Simulation summary

| crystal | symmetry | method | E_AFM − EFM at the same geometry [meV per magnetic atom] | Δ(E_AFM − EFM) per +1% volumetric strain [meV per magnetic atom] | excess volume ΔV/V of the FM configuration over the antiparallel configuration [%] | ratio of magnetic moment magnitudes, parallel to antiparallel spin order |
|---|---|---|---|---|---|---|
| CsMgMnBi2 | P42/mmc | r2SCAN meta-GGA | 45.2 | -2.07 | -0.97 | 1.00 |
| L12 Ni3Fe | No. 221 | r2SCAN meta-GGA | 112.5 | 0.39 | 0.28 | 1.45 |